At the DFT (r2SCAN) level, Hg2Zn3MgS2Se4 in Cm shows a formation energy from the elements of -0.76 eV per atom.
At the SG4 level, LaScZr2P4 in P2/m (1 + 1 superlattice) shows a formation energy from the elements of -1.46 eV per atom.